DFT results

formula & system & functional & remark & harmonic frequency ω [1/cm] \\
\hline
α-cristobalite SiO$_2$(101) with a single-silanol density of 4.9 nm⁻² & gain peak (mostly the symmetric C-H stretch of CH2 bonded to C and O) in the infrared difference spectrum (after less before, reacting groups only, field normal to the surface, 20 cm-1 line width) of the step O-H* + Hf(OEt)4 → O-Hf(OEt)3* + EtOH, 1.6 nm² cell & r2SCAN+rVV10 & such values missed their lab check in r2SCAN+rVV10; the product may have lower forms & 2981 \\